Simulation summary

Compound & Symmetry & Case & Method & E_vac − E_F [eV] \\
\hline
Sc₂SbO & Pmmn, #59 & (111) slab & r2SCAN & 3.68 \\
Lu₂Co₃Al & R3̄m, #166 & (202̄5) slab & r2SCAN & 3.44 \\
Hf2SiC & P63/mmc & (21-30) surface & r2SCAN & 3.19 \\
Nb6RuPd & Pm-3 & (210) surface & r2SCAN & 4.06 \\
VNi2Ir & I-4m2 & (111) surface, no spin & r2SCAN & 4.62 \\
Pd₇Se₂ & P2₁/c, #14 & (012) slab & r²SCAN+rVV10 & 5.00 \\
Hf₅BN₄ & I4/m, #87 & (001) slab & r2SCAN & 2.60 \\
Ho₂Rh₃Si₅ & Ibam, #72 & (211) slab & r2SCAN & 4.18 \\
ThGe₂ (thorium digermanide) & Cmmm, #65 & (110) slab & r2SCAN & 4.33 \\
Pd₄SiSb & Pnma, #62 & (114) slab & r2SCAN & 4.81 \\
Sr₃Pd₇B₂ & R3̄m, #166 & (101̄4) slab & r2SCAN & 2.98 \\
ThNi₅Si₃ & Pnma, #62 & (010) slab, nonmagnetic calculation & r2SCAN & 4.20 \\
PdPt₈ & I4/mmm, #139 & (211) slab & r2SCAN & 5.27 \\
Mn₅Fe & P3̄m1, #164 & (112̄0) slab & r2SCAN & 4.44 \\
Ti₅CuBi₃ & P6₃/mcm, #193 & (112̄0) slab & r²SCAN+rVV10 & 4.07 \\
GdNi₂Sn₂ & P4/nmm, #129 & (102) slab & r2SCAN & 4.16 \\
ZrTi3 & P63/mmc & (0001) surface & r2SCAN & 4.34 \\
L12 Pd3Sn & Pm-3m & (211) surface & r²SCAN+rVV10 & 4.60 \\
Hf₂TcGa₂ & P4/mbm, #127 & (100) slab & r2SCAN & 3.74 \\
sigma-phase Nb₂Pt & - & (100) slab & r2SCAN & 4.46 \\
PrPt₃Cu₂ & P6/mmm, #191 & (112̄1) slab & r2SCAN & 4.37 \\
Pd₅TlSe & P4/mmm, #123 & (112) slab & r2SCAN & 4.64 \\
Th₃Si₂ & P4/mbm, #127 & (201) slab & r2SCAN & 3.30 \\
ScTi2N2 & C2/m & (11-2) surface & r2SCAN & 3.12 \\